Computed values

At the ωB97M-V//ωB97X-D3(BJ) level, the gas-phase dissociation AlCl2(SMe)⁺ → AlCl2 + SMe⁺ (rearranged) (remark: not checked against measurements) shows a dissociation energy at 0 K of 2.37 eV.
At the r2SCAN+rVV10 on rescaled rev-vdW-DF2 geometries level, in-diffusion of N at Si/Ti-terminated C54-TiSi₂(131) (axes a < b < c, 1.4 N atoms/nm², from its most stable site up to 2.15 Å deep to that 2.15 to 4.3 Å deep) (remark: not checked against measurements; not the effective barrier, as the route passes a lower minimum that would trap the atom) shows an energy of the saddle point relative to the starting site, without zero-point energy of 1.39 eV.
According to ωB97M-V//r2SCAN+rVV10, the etch step (*O)SiF3 + Cl2(g) → *OCl + SiClF3(g) (Cl2 breaking the last Si-O back bond; once the site has reacted with 2 HF) on amorphous SiO₂ (4.1 F nm⁻²) (one Si at the site coordinated before the step to F at 1.56, 1.57 and 1.57 Å and O at 1.60 Å, 1.45 nm² simulation cell) (remark: r2SCAN+rVV10 missed its lab check on barriers; a lower path may exist; one patch of a glass that a learned potential made; one site of one small amorphous model; the surface is metastable, as it has a lower form) has an intrinsic activation energy (relative to the adsorbed reactant) of 3.60 eV, an apparent activation barrier relative to the separated reactants of 3.36 eV, a backward barrier from the adsorbed product state of 1.85 eV and a highest overall barrier between any state and a later state, with the desorption step counted of 3.60 eV.
At the LAK on r2SCAN geometries level, Si₃Ge (space group P-4m2) in which Sb replaces 1.56% of the Ge atoms (1.9×10²⁰ cm⁻³) (ordered alloy, neutral dopants in a periodic supercell, undoped r2SCAN lattice parameters, without SOC) (remark: not checked against measurements) shows an energy of the conduction valley at 0.33 of the way from Γ to Z relative to the band edge in the undoped host of 0.156 eV and a doping-induced change in the separation from the CB minimum of the conduction valley at 0.33 along Γ→Z of 0.018 eV.
At the DD-PBE0 on HSE06 geometries level, the Ca-S pair (CaHf–SO) in monoclinic HfO₂ (charge -1, spin 1/2, on the O site with 3 Hf at a mean 2.08 Å, about C1 symmetry, nucleus: Hf with 7 O at 2.05 to 2.25 Å and 1 S at 2.75 Å, 2.75 Å from the atom with the most spin) (remark: this charge is never the stable one; the isotropic part lacks core polarization) shows an isotropic hyperfine coupling constant of ¹⁷⁷Hf of -10.9 MHz and a dipolar ¹⁷⁷Hf hyperfine coupling constant T (A∥ = a_iso + 2T) of 0.31 MHz.
At the r2SCAN on r2SCAN+rVV10 geometries level, a surface Ru atom (bonded to 9 Ru, and to Cl of the adsorbate; 1.2 Å below the adsorbate-free surface's top heavy atom) beside intact adsorbed SiMeCl3 on Ru(0001) with a quarter monolayer of atomic oxygen adsorbed at hcp hollows in a (2×2) arrangement (θ = 0.99 nm⁻²) (remark: at best metastable, as a reacted form is lower) shows a Bader effective charge of ruthenium in the ground state of 0.06 e and a final-state Bader charge of Ru, including the core-hole charge of -0.23 e.
According to LDA, 4L GaSe (AbbA/BaaB/AccA/CaaC) (stacking listed bottom to top, anions in uppercase) (remark: not checked against measurements) has a change in average atomic-site electrostatic potential from layer 1 to layer 2 (numbered from the bottom up) of 11.3 mV, a change in average atomic-site electrostatic potential from layer 2 to layer 3 (numbered from the bottom up) of -32.3 mV and a change in average atomic-site electrostatic potential from layer 3 to layer 4 (numbered from the bottom up) of -9.3 mV.
According to r2SCAN+rVV10//rev-vdW-DF2, the reaction CuCl* → Cu* + Cl* on Al/Cu-terminated η2-CuAl(001) (axes b < c < a) (remark: this method puts whole depositions too far uphill) has a ΔE_rxn (species adsorbed separately) of 0.41 eV.